DFT results

Q: What does r2SCAN give for Sr2RuN2 [I4/mmm]?
A: The volume is 19.2 Å³/atom.

Task: estimate the r2SCAN result for Li$_{5}$Pd$_{6}$Pb$_{6}$ [R-3, #148].
Answer: density 9.75 g/cm³, cohesive energy 3.29 eV/atom and states at Fermi level 0.31 per eV per atom

Q: What does PBE give for TiSn$_{2}$O$_{6}$ [P4$_{2}$/mnm, #136]?
A: The formation energy is -2.05 eV/atom.

Task: estimate the r2SCANh result for Li$_{5}$Cu$_{3}$S$_{4}$ [P3m1, #156].
Answer: theoretical band gap 2.42 eV

Task: estimate the r2SCAN+U result for NiMn$_{2}$F$_{6}$ [C2/c, #15].
Answer: density 4.48 g/cm³

Task: estimate the HSE06+D3 result for LuOCl [R-3m].
Answer: theoretical least direct gap 6.33 eV, density 7.04 g/cm³ and energy above competing phases -101 meV/atom

Experiment gives Mg2Sn (Fm-3m) a band gap of 0.33 eV (antifluorite, 0 K).
Task: estimate the GW (G0W0@HSE06) result for antifluorite Mg$_{2}$Sn [Fm-3m, #225] (start: HSE06).
Answer: theoretical band gap 0.48 eV

Q: What does r2SCAN give for Sr$_{2}$IrTaO$_{6}$ [I4/m, #87]?
A: The formation energy is -2.68 eV/atom.

Q: What does r2SCAN give for Ba$_{2}$ZnO$_{2}$Br$_{2}$ [I4/mmm, #139]?
A: The formation energy is -2.36 eV/atom.

Task: estimate the r2SCAN result for Ca$_{2}$ZnBi$_{2}$ [Pmmn, #59].
Answer: density 6.26 g/cm³, energy above competing phases 15 meV/atom, cohesive energy 2.82 eV/atom and states at Fermi level 0.018 per eV per atom

Task: estimate the r2SCAN+U+rVV10 result for NaFeO$_{2}$ [I-42d, #122].
Answer: lead of parallel spins over the best other order -280 meV per magnetic atom

Q: What does r2SCAN give for VFe$_{4}$Al$_{8}$ [I4/mmm, #139]?
A: The formation energy is -0.26 eV/atom.